DFT results

At the DFT (r2SCAN) level, oxygen vacancy with 2 incorporated fluorine atoms near the interface of amorphous ZrO₂ on amorphous SiO₂ (distance from interface 1 into the amorphous ZrO₂: 1.2 Å) (remark: one site in one model; the defect moves or rebonds away from this site; a lower structure may be missing; not checked against measurements) shows a total energy gain from adding 2 free F atoms, with the Fermi level at the top of the valence band of amorphous ZrO₂ of 5.00 eV and a binding energy against dissociation into 2 free F atoms (positive = bound), at EF = EV + Eg/2 of amorphous ZrO₂ of 8.99 eV.
According to DFT (r2SCAN), oxygen vacancy with 2 incorporated fluorine atoms near the interface of amorphous HfO₂ on amorphous InGaZnO₄ (distance from interface 2 into the amorphous InGaZnO₄: 2.0 Å) (remark: one site in one model; a nearby site is lower; a lower state of another sort isn't counted; a lower structure may be missing; the defect moves or rebonds away from this site; not checked against measurements) has a passivation energy gain relative to 2 free F atoms (positive = bound), for charge +2 both with and without the added atoms of 6.96 eV, a total energy gain from adding 2 free F atoms, with the Fermi level at the top of the valence band of amorphous InGaZnO₄ of 6.96 eV and a binding energy against dissociation into 2 free F atoms (positive = bound), at EF = EV + Eg/2 of amorphous InGaZnO₄ of 6.96 eV.
According to DFT (r2SCAN), oxygen vacancy with 2 incorporated fluorine atoms near the interface of amorphous La₂O₃ on amorphous SiO₂ (distance from interface 1 into the amorphous La₂O₃: 1.8 Å) (remark: one site in one model; the defect moves or rebonds away from this site; a lower structure may be missing; includes a wider rearrangement of the stack; not checked against measurements) has a passivation energy gain relative to 2 free F atoms (positive = bound), for charge +2 both with and without the added atoms of 9.08 eV, a total energy gain from adding 2 free F atoms, with the Fermi level at the top of the valence band of amorphous La₂O₃ of 9.08 eV and a binding energy against dissociation into 2 free F atoms (positive = bound), at EF = EV + Eg/2 of amorphous La₂O₃ of 11.17 eV.
According to HISS, oxygen vacancy with 2 incorporated fluorine atoms near the interface of amorphous HfO₂ on amorphous SiO₂ (distance from interface 1 into the amorphous HfO₂: 2.7 Å) (remark: one site in one model; includes a wider rearrangement of the stack; a lower structure may be missing; not checked against measurements) has a passivation energy gain relative to 2 free F atoms (positive = bound), for charge +2 both with and without the added atoms of 5.91 eV, a total energy gain from adding 2 free F atoms, with the Fermi level at the top of the valence band of amorphous HfO₂ of 5.91 eV and a binding energy against dissociation into 2 free F atoms (positive = bound), at EF = EV + Eg/2 of amorphous HfO₂ of 9.06 eV.
According to DFT (r2SCAN), a regular Si–Si bond with 2 extra F near the interface of SiO₂ on Si₀.₅Ge₀.₅(001) strained to the silicon lattice (at a depth of 1.6 Å in the Si₀.₅Ge₀.₅ from interface 1) (remark: one site in one model; not checked against measurements) has a passivation energy gain relative to 2 free F atoms (positive = bound), for charge +1 both with and without the added atoms of 10.14 eV.